Computed values

hybrid DFT (HSE06) predicts that tetragonal Cs2MnF5 (cesium manganese fluoride) [P4/mmm] (remark: not the ground state) has a lattice parameter a of 6.467 angstrom and a cell length c of 4.284 angstrom. When it is measured, a = 6.42, c = 4.229 Å (298 K, X-ray diffraction). hybrid DFT (HSE06) gives chalcopyrite AgGaS2 a theoretical widest band gap in the vicinity of the Fermi level of 2.279 eV and a theoretical gap between the highest occupied and lowest unoccupied levels of 2.279 eV. In the lab, it shows a band gap of 2.64 eV (chalcopyrite). CHGNet 0.3.0 (machine-learned potential) predicts that Rh2Sn3Pb [Fmm2] has a ΔE_mix vs. I4/mcm RhSn2 and I4/mcm RhPb2 of -35.22 meV per atom. PET-OMat-S (machine-learned potential) predicts that tetragonal Zr-Ag compound Zr5Ag [P4/mmm] has a cell volume per atom of 22.2 Å3/atom. hybrid DFT (HSE06) predicts that Ag incorporated on the Pt sublattice (Ag_Pt) in PtCoO2 delafossite (on 1 of 7 sublattice sites) (remark: doubtful: the average over energy may be far from the value at the Fermi level itself, and can even change the other way) has a DOS near EF (about ±0.4 eV) of 0.051 states/eV per atom. DFT (PBEsol) gives a neutral N vacancy (V_N) (next to 3 In and 1 Sc) in monoclinic ScIn4AlN6 (scandium indium aluminum nitride) [C2] (36-atom simulation cell, with respect to the elemental phases) an energy of formation of 1.88 eV. N12-SX gives the (0001) surface of trigonal Cs3Bi2Cl9 (cesium bismuth chloride) [P321] (9.4-Å-thick slab) an ionisation energy of 6.86 eV. hybrid DFT (HSE06) predicts that cubic Ba6TiO8 (barium titanium oxide) [Fm-3m] (remark: doubtful: two programs disagree under PBEsol) has a heat of formation of -2.75 eV per atom. DFT (r2SCAN) gives the (100) surface of tetragonal La-Ni-Rh-Sn compound LaNiRhSn2 [P4/nmm] (6.6-Å-thick slab) a specific surface energy of 1.25 J m⁻². PET-OMat-S (machine-learned potential) predicts that BeGeSb2 [I-42d] (remark: without LO-TO splitting) has a highest phonon wavenumber at q = 0 (without LO–TO splitting) of 489 1/cm. DFT (r2SCAN) predicts that a neutral Ru vacancy (V_Ru) (next to 2 Co, 4 Ge, 4 Ru and 4 Si) in orthorhombic Ru3Co3Ge2Si4 [Amm2] (36-atom simulation cell) has an average displacement of first-nearest-neighbor atoms away from the defect site of -0.048 angstrom and a maximum host-atom displacement of 0.177 angstrom. hybrid DFT (HSE06) predicts that monoclinic BaSrGeS4 [P21/m] has a theoretical band gap Eg of 3.60 eV. DFT (PBEsol) gives Ni incorporated on the Ge sublattice (Ni_Ge) in hexagonal Mn3Ge [P63/mmc] (on 1 of 6 sublattice sites) a DOS near EF (about ±0.4 eV) of 1.250 states/eV per atom, a near-EF spin polarization of 36.27 %, a cell spin magnetic moment of 18.56 μ_B and a largest on-site spin moment of 1.566 μ_B. DFT (PBEsol) predicts that the (10-10) surface of hexagonal Ta-Ni-Al compound Ta2NiAl3 [P63/mmc] (4.4-Å-thick slab) has an electron work function of 4.28 eV. rVV10 predicts that Ga substituting for Ge in PdGeS3 [C2/m] (1 in 6) has a substitutional energy of -0.06 eV. hybrid DFT (HSE06) predicts that CsUHfTe5 [Pmma] (remark: doubtful: it includes the strain energy of another functional's geometry) has a heat of formation of -1.10 eV per atom.